formula  space group  case  theory  remark  result
rutile GeO2  P42/mnm  N on O's site next to N on O's site, in its lowest form at each charge  HSE06  the supercell may bias an open shell's anisotropy; not checked against measurements  change in defect formation energy at -1.5% volumetric strain under hydrostatic deformation, charge state 0 100 meV; change in defect formation energy at +1.5% volumetric strain under hydrostatic deformation, charge state 0 -95 meV; formation energy at -2% (001) biaxial strain relative to the unstrained crystal, q = 0 168 meV; formation energy at +2% (001) biaxial strain relative to the unstrained crystal, q = 0 -110 meV; formation enthalpy change of the defect in charge state 0 with uniaxial loading along [100] to -1% strain, preferred orientation 15 meV; formation enthalpy change of the defect in charge state 0 with uniaxial loading along [100] to +1% strain, preferred orientation -22 meV
alpha-quartz silicon dioxide  -  germanium on the silicon site next to an oxygen interstitial, in its lowest form at each charge  HSE06  the supercell may bias an open shell's anisotropy; not checked against measurements  formation energy change ΔE_form at the VBM for defect charge -1 and a -1.5% hydrostatic change in cell volume 44 meV; formation energy change ΔE_form at the VBM for defect charge -1 and a +1.5% hydrostatic change in cell volume -42 meV; ΔE_form (-2% biaxial strain, (001) plane, q = -1, EF at VBM) 98 meV; formation energy at -1% strain under [100] uniaxial stress relative to the unstrained crystal, charge state -1, energetically most favourable orientation, Fermi level at the valence band maximum 9 meV; formation energy at +1% strain under [100] uniaxial stress relative to the unstrained crystal, charge state -1, energetically most favourable orientation, Fermi level at the valence band maximum -48 meV
4H-silicon carbide  P6_3mc  antisite carbon on the silicon sublattice next to antisite carbon on the silicon sublattice, in its lowest form at each charge  HSE06  not checked against measurements  formation energy change ΔE_form at the VBM for defect charge +2 and a -1.5% hydrostatic change in cell volume -336 meV; formation energy change ΔE_form at the VBM for defect charge +2 and a +1.5% hydrostatic change in cell volume 312 meV; ΔE_form (-2% biaxial strain, (001) plane, q = +2, EF at VBM) -652 meV; ΔE_form (+2% biaxial strain, (001) plane, q = +2, EF at VBM) 708 meV; formation energy at -1% strain under [100] uniaxial stress relative to the unstrained crystal, charge state +2, energetically most favourable orientation, Fermi level at the valence band maximum -91 meV; formation energy at +1% strain under [100] uniaxial stress relative to the unstrained crystal, charge state +2, energetically most favourable orientation, Fermi level at the valence band maximum 107 meV
alpha-aluminum oxide  -  hafnium on the aluminum site next to yttrium on the aluminum site, in its lowest form at each charge  HSE06  not checked against measurements  formation energy change ΔE_form at the VBM for defect charge +1 and a -1.5% hydrostatic change in cell volume 561 meV; formation energy change ΔE_form at the VBM for defect charge +1 and a +1.5% hydrostatic change in cell volume -546 meV; ΔE_form (-2% biaxial strain, (001) plane, q = +1, EF at VBM) 1554 meV; ΔE_form (+2% biaxial strain, (001) plane, q = +1, EF at VBM) -1237 meV; formation energy at -1% strain under [100] uniaxial stress relative to the unstrained crystal, charge state +1, energetically most favourable orientation, Fermi level at the valence band maximum 265 meV; formation energy at +1% strain under [100] uniaxial stress relative to the unstrained crystal, charge state +1, energetically most favourable orientation, Fermi level at the valence band maximum -224 meV
α-gallium(III) nitride  -  calcium on the gallium site next to tin on the gallium site, in its lowest form at each charge  HSE06  not checked against measurements  change in defect formation energy at -1.5% volumetric strain under hydrostatic deformation, charge state 0 324 meV; change in defect formation energy at +1.5% volumetric strain under hydrostatic deformation, charge state 0 -315 meV; formation energy at -2% (001) biaxial strain relative to the unstrained crystal, q = 0 751 meV; formation energy at +2% (001) biaxial strain relative to the unstrained crystal, q = 0 -766 meV; formation enthalpy change of the defect in charge state 0 with uniaxial loading along [100] to -1% strain, preferred orientation 126 meV; formation enthalpy change of the defect in charge state 0 with uniaxial loading along [100] to +1% strain, preferred orientation -134 meV
zinc-blende cadmium telluride  F-43m  phosphorus on the tellurium site next to a tellurium vacancy defect, in its lowest form at each charge  HSE06  not checked against measurements  formation energy change ΔE_form at the VBM for defect charge +1 and a -1.5% hydrostatic change in cell volume 34 meV; formation energy change ΔE_form at the VBM for defect charge +1 and a +1.5% hydrostatic change in cell volume -40 meV; E_f(ε) − E_f(0) for charge state q = +1 with EF at the VBM, biaxial strain ε = -2% in the (001) plane, most favorable orientation 66 meV; E_f(ε) − E_f(0) for charge state q = +1 with EF at the VBM, biaxial strain ε = +2% in the (001) plane, most favorable orientation 30 meV; formation energy at -1% strain under [110] uniaxial stress relative to the unstrained crystal, charge state +1, energetically most favourable orientation, Fermi level at the valence band maximum 44 meV; formation energy at +1% strain under [110] uniaxial stress relative to the unstrained crystal, charge state +1, energetically most favourable orientation, Fermi level at the valence band maximum 6 meV
monoclinic hafnia  -  fluorine on the oxygen site next to zirconium on the hafnium site, in its lowest form at each charge  HSE06  not checked against measurements  formation energy change ΔE_form at the VBM for defect charge -1 and a -1.5% hydrostatic change in cell volume 104 meV; formation energy change ΔE_form at the VBM for defect charge -1 and a +1.5% hydrostatic change in cell volume -82 meV; ΔE_form (-2% biaxial strain, (001) plane, q = -1, EF at VBM) 240 meV; ΔE_form (+2% biaxial strain, (001) plane, q = -1, EF at VBM) -228 meV; strain-induced shift in formation energy for charge state q = -1 with EF at the valence band maximum, uniaxial stress along [100], ε = -1% 89 meV; strain-induced shift in formation energy for charge state q = -1 with EF at the valence band maximum, uniaxial stress along [100], ε = +1% -88 meV
periclase (magnesia)  -  boron on the magnesium site next to sodium on the magnesium site, in its lowest form at each charge  HSE06  not checked against measurements  change in defect formation energy at -1.5% volumetric strain under hydrostatic deformation, charge state 0 99 meV; change in defect formation energy at +1.5% volumetric strain under hydrostatic deformation, charge state 0 -106 meV; change in defect formation energy at -2% biaxial strain in the (001) plane, most favorable orientation, charge state 0 125 meV; change in defect formation energy at +2% biaxial strain in the (001) plane, most favorable orientation, charge state 0 -230 meV; formation enthalpy change of the defect in charge state 0 with uniaxial loading along [110] to -1% strain, preferred orientation -4 meV; formation enthalpy change of the defect in charge state 0 with uniaxial loading along [110] to +1% strain, preferred orientation -79 meV
wurtzite aluminum nitride  -  sulfur on the nitrogen site next to an aluminum vacancy defect, in its lowest form at each charge  HSE06  not checked against measurements  change in defect formation energy at -1.5% volumetric strain under hydrostatic deformation, charge state 0 208 meV; change in defect formation energy at +1.5% volumetric strain under hydrostatic deformation, charge state 0 -218 meV; formation energy at -2% (001) biaxial strain relative to the unstrained crystal, q = 0 233 meV; formation energy at +2% (001) biaxial strain relative to the unstrained crystal, q = 0 -384 meV; formation enthalpy change of the defect in charge state 0 with uniaxial loading along [100] to -1% strain, preferred orientation 35 meV; formation enthalpy change of the defect in charge state 0 with uniaxial loading along [100] to +1% strain, preferred orientation -86 meV